Computed values

layered lithium niobite | r2SCAN meta-GGA | ΔHf -2.6 eV/atom
wurtzite AlN (P63mc) | SevenNet-0 (machine-learned potential) | ΔHf -1.5 eV/atom; vs measured: formation enthalpy = -318 kJ/mol (298.15 K)
Mg2SnZrO6 (I4/m) | r2SCAN meta-GGA | ΔHf -2.5 eV/atom
CoPtNi (P3m1) | AM05 (remark: doubtful: it includes the strain energy of another functional's geometry) | ΔHf 0.0 eV/atom
ordered GeSe0.5Te0.5 (P21/m) | DFT-LDA | ΔHf -0.1 eV/atom
HfGe2TiO8 (C222) | DFT (PBE) | ΔHf -2.4 eV/atom
VSn2PtS8 (P2) | MACE-MPA-0 (machine-learned potential) (remark: doubtful: it includes the strain energy of another functional's geometry) | ΔHf -0.4 eV/atom
ordered CdSe0.5Te0.5 (R3m) | MACE-MPA-0 (machine-learned potential) | ΔHf -0.5 eV/atom
ordered Si1.5Sn0.5C (P3m1) | DFT (PBEsol) (remark: doubtful: it includes the strain energy of another functional's geometry) | ΔHf 0.5 eV/atom
CoNiTi2O6 (R3) | r²SCAN+rVV10 (remark: not the ground state; doubtful: it includes the strain energy of another functional's geometry) | ΔHf -2.5 eV/atom
Ga5N2PSb2 (Cm) | SevenNet-l3i5 (machine-learned potential) | ΔHf 0.0 eV/atom
In5GaN6 (Cm) | DFT-LDA | ΔHf -0.4 eV/atom